First-principles data

With DFT-HSE06, we obtain for Au substituting for Ni in HfPtNi4 in F-43m (1 in 16) a density of states within about 0.4 eV of the Fermi level of 0.549 states/eV per atom.